| crystal | symmetry | case | theory | remark | surface energy [J/m2] |
|---|---|---|---|---|---|
| orthorhombic ZrPdSb | Pnma | (013)-oriented surface | DFT-r2SCAN | - | 1.23 |
| tetragonal CuIn$_3$Sb$_2$Te$_2$ | P$\bar{4}$m2 | (001)-oriented surface | r²SCAN+rVV10 | may be polar | 0.83 |
| triclinic CuZn$_3$InS$_5$ | P1 | (01$\bar{1}$)-oriented surface | DFT-r2SCAN | - | 0.41 |
| trigonal GaTiO$_3$ | P$\bar{3}$1m | (2$\bar{1}$$\bar{1}$2)-oriented surface | DFT-r2SCAN | - | 0.86 |
| SnGe2O6 | C2/c | (11-1) surface | r²SCAN+rVV10 | - | 1.06 |
| monoclinic Mg$_2$Ge$_2$As$_3$P | C2 | (101)-oriented surface | DFT-r2SCAN | - | 0.73 |
| Zr4Cu3 | I4/mmm | (110) surface | DFT-r2SCAN | - | 1.76 |
| W3Mo4 | I4/mmm | (217) surface | DFT-r2SCAN | - | 3.37 |
| Mg3HfIr4 | Im-3m | (310) surface | DFT-r2SCAN | - | 2.42 |
| orthorhombic Hf$_3$InN | Cmcm | (001)-oriented surface | DFT-r2SCAN | - | 1.87 |
| rhombohedral LiMg$_8$Au$_6$ | R$\bar{3}$ | (10$\bar{1}$0)-oriented surface | DFT-r2SCAN | - | 0.86 |
| Mg3TeSe2 | Cc | (22-1) surface | r²SCAN+rVV10 | - | 0.69 |
| tetragonal TiMoAl$_6$ | P4/mmm | (110)-oriented surface | DFT-r2SCAN | - | 1.81 |
| cubic PtSnTe | P2$_1$3 | (201)-oriented surface | DFT-r2SCAN | - | 0.82 |
| tetragonal CaCu$_4$P$_2$ | P4$_2$/mnm | (110)-oriented surface | DFT-r2SCAN | - | 1.15 |
| cubic BaSrZrNbO$_6$ | F$\bar{4}$3m | (110)-oriented surface | DFT-r2SCAN | - | 1.35 |